DFT results

Calculations on Ba3ClInS4 (I4/mcm) with r2SCAN+rVV10 shifted to the HSE06 gap yield a static index of refraction (electronic only) of 2.17, a high-frequency dielectric constant of 4.71, a n(589 nm) of 2.25, a static electronic birefringence of 0.041, a double refraction for 589 nm light of 0.050 and an Abbe value of 20.

With r2SCAN+U+rVV10 shifted to the HSE06 gap, we obtain for Cl6CsMgV (C2) a static index of refraction (electronic only) of 1.67, a high-frequency dielectric constant of 2.79, a n(589 nm) of 1.70, a static electronic birefringence of 0.011, a double refraction for 589 nm light of 0.015 and an Abbe value of 29.

With r2SCAN shifted to the HSE06 gap, we obtain for potassium yttrium pyrophosphate (KYP2O7) (P21/c) a static index of refraction (electronic only) of 1.56, a high-frequency dielectric constant of 2.42, a n(589 nm) of 1.57, a static electronic birefringence of 0.016, a double refraction for 589 nm light of 0.017 and an Abbe value of 72.

Calculations on AgCaF4 (I4/mcm) with r2SCAN shifted to the HSE06 gap yield a static index of refraction (electronic only) of 1.64, a high-frequency dielectric constant of 2.69, a n(589 nm) of 1.69, a static electronic birefringence of 0.105, a double refraction for 589 nm light of 0.142 and an Abbe value of 14.

Calculations on KS3Sn (P-1) with r2SCAN+rVV10 shifted to the HSE06 gap yield a static index of refraction (electronic only) of 2.29, a high-frequency dielectric constant of 5.24, a n(589 nm) of 2.45, a static electronic birefringence of 0.316, a double refraction for 589 nm light of 0.441 and an energy at which direct absorption first reaches 1 per micrometre of 2.51 eV.

Calculations on Se6TiZr2 (C2/m) with r2SCAN+rVV10 shifted to the HSE06 gap yield a static index of refraction (electronic only) of 3.55, a high-frequency dielectric constant of 12.6, a n(589 nm) of 4.33, a static electronic birefringence of 0.739, a double refraction for 589 nm light of 1.771 and an energy at which direct absorption first reaches 1 per micrometre of 1.05 eV.

Calculations on ordered Mg0.125Zn0.875O (Cm) with r2SCAN shifted to the HSE06 gap yield a static index of refraction (electronic only) of 1.89, a high-frequency dielectric constant of 3.58, a n(589 nm) of 1.97, a static electronic birefringence of 0.009, a double refraction for 589 nm light of 0.009 and an Abbe value of 12.

With r2SCAN shifted to the HSE06 gap, we obtain for CrKNO9U (P21/c) a static index of refraction (electronic only) of 1.84, a high-frequency dielectric constant of 3.40, a n(589 nm) of 1.90, a static electronic birefringence of 0.029, a double refraction for 589 nm light of 0.046 and an Abbe value of 19.

Calculations on CdO12S3Ti (R3c) with r2SCAN shifted to the HSE06 gap yield a static index of refraction (electronic only) of 1.75, a high-frequency dielectric constant of 3.05, a n(589 nm) of 1.80, a static electronic birefringence of 0.020, a double refraction for 589 nm light of 0.026 and an Abbe value of 20.

With r2SCAN+rVV10 shifted to the HSE06 gap, we obtain for Br5Cs2Sb (I4mm) a static index of refraction (electronic only) of 1.93, a high-frequency dielectric constant of 3.72, a n(589 nm) of 2.01, a static electronic birefringence of 0.164, a double refraction for 589 nm light of 0.210 and an Abbe value of 15.

Calculations on K3TcO3 (Cmcm) with r2SCAN shifted to the HSE06 gap yield a static index of refraction (electronic only) of 1.83, a high-frequency dielectric constant of 3.33, a n(589 nm) of 1.89, a static electronic birefringence of 0.078, a double refraction for 589 nm light of 0.122 and an Abbe value of 17.

Calculations on As2CeO6Tl2 (C2/m) with r2SCAN+rVV10 shifted to the HSE06 gap yield a static index of refraction (electronic only) of 2.28, a high-frequency dielectric constant of 5.21, a n(589 nm) of 2.48, a static electronic birefringence of 0.132, a double refraction for 589 nm light of 0.166 and an energy at which direct absorption first reaches 1 per micrometre of 2.24 eV.

With r2SCAN shifted to the HSE06 gap, we obtain for Ag2CaNpS4 (I-4m2) a static index of refraction (electronic only) of 3.11, a high-frequency dielectric constant of 9.70, a n(589 nm) of 2.75, a static electronic birefringence of 0.329, a double refraction for 589 nm light of 0.006 and an energy at which direct absorption first reaches 1 per micrometre of 0.62 eV.

With r2SCAN+rVV10 shifted to the HSE06 gap, we obtain for AuCl4Na5 (I4/mmm) a static index of refraction (electronic only) of 1.86, a high-frequency dielectric constant of 3.45, a n(589 nm) of 1.96, a static electronic birefringence of 0.090, a double refraction for 589 nm light of 0.161 and an energy at which direct absorption first reaches 1 per micrometre of 3.32 eV.

With r2SCAN+rVV10 shifted to the HSE06 gap, we obtain for Br6H8P2Re (Fm-3m) a static index of refraction (electronic only) of 1.98, a high-frequency dielectric constant of 3.92, a n(589 nm) of 2.06, an Abbe value of 15, an energy at which direct absorption first reaches 1 per micrometre of 3.08 eV and a calculated blueshift of the absorption onset from the bandgap of 0.25 eV.

With r2SCAN+rVV10 shifted to the HSE06 gap, we obtain for LuRbTe2 (P63/mmc) a static index of refraction (electronic only) of 2.47, a high-frequency dielectric constant of 6.10, a n(589 nm) of 2.71, a static electronic birefringence of 0.127, a double refraction for 589 nm light of 0.210 and an energy at which direct absorption first reaches 1 per micrometre of 3.08 eV.

Calculations on Ag2Te3Ti (C2/m) with r2SCAN+rVV10 shifted to the HSE06 gap yield a static index of refraction (electronic only) of 3.99, a high-frequency dielectric constant of 15.9, a n(589 nm) of 3.83, a static electronic birefringence of 0.497, a double refraction for 589 nm light of 1.281 and an energy at which direct absorption first reaches 1 per micrometre of 0.88 eV.

With r2SCAN+U shifted to the HSE06 gap, we obtain for Ba2CoO4 (Pnma) a static index of refraction (electronic only) of 2.03, a high-frequency dielectric constant of 4.14, a n(589 nm) of 2.13, a static electronic birefringence of 0.075, a double refraction for 589 nm light of 0.085 and an Abbe value of 13.

Calculations on NaTlCoCl4 (P21/m) with r2SCAN+U+rVV10 shifted to the HSE06 gap yield a static index of refraction (electronic only) of 1.81, a high-frequency dielectric constant of 3.26, a n(589 nm) of 1.84, a static electronic birefringence of 0.056, a double refraction for 589 nm light of 0.063 and an Abbe value of 30.

Calculations on ZrTe5 (Cm) with r2SCAN+rVV10 shifted to the HSE06 gap yield a static index of refraction (electronic only) of 4.74, a high-frequency dielectric constant of 22.4, a n(589 nm) of 3.67, a static electronic birefringence of 2.402, a double refraction for 589 nm light of 0.121 and an energy at which direct absorption first reaches 1 per micrometre of 0.94 eV.

Calculations on C11H8BrN3O3 (P21) with r2SCAN+rVV10 shifted to the HSE06 gap yield a static index of refraction (electronic only) of 1.80, a high-frequency dielectric constant of 3.24, a n(589 nm) of 1.86, a static electronic birefringence of 0.310, a double refraction for 589 nm light of 0.326 and an Abbe value of 17.

With r2SCAN+rVV10 shifted to the HSE06 gap, we obtain for AuBiCl6K2 (P1) a static index of refraction (electronic only) of 1.86, a high-frequency dielectric constant of 3.44, a n(589 nm) of 1.91, a static electronic birefringence of 0.105, a double refraction for 589 nm light of 0.114 and an Abbe value of 22.

With r2SCAN shifted to the HSE06 gap, we obtain for CsGdBeF6 (P21/m) a static index of refraction (electronic only) of 1.47, a high-frequency dielectric constant of 2.15, a n(589 nm) of 1.47, a static electronic birefringence of 0.010, a double refraction for 589 nm light of 0.011 and an Abbe value of 120.

Calculations on Bi2F2OS (Pmc21) with r2SCAN shifted to the HSE06 gap with spin–orbit coupling yield a static index of refraction (electronic only) of 2.52, a high-frequency dielectric constant of 6.37, a n(589 nm) of 2.70, a static electronic birefringence of 0.192, a double refraction for 589 nm light of 0.246 and an Abbe value of 10.

Calculations on DyPS4 (I41/acd) with r2SCAN shifted to the HSE06 gap yield a static index of refraction (electronic only) of 2.36, a high-frequency dielectric constant of 5.58, a n(589 nm) of 2.47, a static electronic birefringence of 0.050, a double refraction for 589 nm light of 0.057 and an Abbe value of 17.

Calculations on F6FeFrNi (Imma) with r2SCAN+U shifted to the HSE06 gap yield a static index of refraction (electronic only) of 1.57, a high-frequency dielectric constant of 2.48, a n(589 nm) of 1.59, a static electronic birefringence of 0.028, a double refraction for 589 nm light of 0.033 and an Abbe value of 39.

Measurements on Ba0.5Sr0.5TiO3 (alloy, Pm-3m) find a refractive index of 2.37 (film, at 600 nm, 298 K) and an electronic permittivity of 5.43 (298 K, square of refractive index, film deposited at 25% OMR, refractive index squared). Calculations on ordered Ba0.5Sr0.5TiO3 (P4/mmm) with r2SCAN shifted to the HSE06 gap yield a static index of refraction (electronic only) of 2.27, a high-frequency dielectric constant of 5.13, a n(589 nm) of 2.36, a static electronic birefringence of 0.002, a double refraction for 589 nm light of 0.003 and an Abbe value of 17.

Calculations on ClRbTe2Th (P21/m) with r2SCAN+rVV10 shifted to the HSE06 gap yield a static index of refraction (electronic only) of 2.30, a high-frequency dielectric constant of 5.27, a n(589 nm) of 2.55, a static electronic birefringence of 0.357, a double refraction for 589 nm light of 0.577 and an energy at which direct absorption first reaches 1 per micrometre of 2.50 eV.

Calculations on N3Sr2V (C2/c) with r2SCAN shifted to the HSE06 gap yield a static index of refraction (electronic only) of 2.47, a high-frequency dielectric constant of 6.12, a n(589 nm) of 2.70, a static electronic birefringence of 0.062, a double refraction for 589 nm light of 0.091 and an energy at which direct absorption first reaches 1 per micrometre of 2.57 eV.

Calculations on C6H14N8O4 (P21/c) with r2SCAN+rVV10 shifted to the HSE06 gap yield a static index of refraction (electronic only) of 1.71, a high-frequency dielectric constant of 2.94, a n(589 nm) of 1.75, a static electronic birefringence of 0.342, a double refraction for 589 nm light of 0.380 and an Abbe value of 25.

With r2SCAN shifted to the HSE06 gap, we obtain for Na2S2O3 (P21/c) a static index of refraction (electronic only) of 1.68, a high-frequency dielectric constant of 2.83, a n(589 nm) of 1.71, a static electronic birefringence of 0.093, a double refraction for 589 nm light of 0.103 and an Abbe value of 41.

Experiment gives LiAlO2 (orthorhombic, Pna21) a refractive index of 1.604 (at 589 nm, least principal value). With r2SCAN shifted to the HSE06 gap, we obtain for LiAlO2 (I41/amd) a static index of refraction (electronic only) of 1.69, a high-frequency dielectric constant of 2.86, a n(589 nm) of 1.70, a static electronic birefringence of 0.014, a double refraction for 589 nm light of 0.014 and an Abbe value of 88.